Formula  Symmetry  Case  Functional  Remark  Magnetization M [μB per atom]
Ni₃Pt₄Cu  P4/mmm, tetragonal  at 10 GPa  MS0  -  0.54
VFeIrNi  Pmmm  +1% biaxial strain in the (001) plane  optB86b-vdW  doubtful  0.40
FePd₂PtNi₄  Pm, monoclinic  -  r2SCAN  -  0.94
EuMnAlIn2  P4/mmm  -  LDA  -  1.39